[TM] rhombohedral KPrS2 (space group R-3m) (remark: doubtful: the cells may be in different spin or electronic states, so their differences needn't come from the stated change): density of states N(E) averaged over approximately E_F ± 0.2 eV = 1.087 states/eV per atom, average band velocity magnitude at E_F = 0.718 10⁵ m/s
[r2SCAN meta-GGA] Mo3Pd5 (space group Pmm2): density of states N(E) averaged over approximately E_F ± 0.2 eV = 0.726 states/eV per atom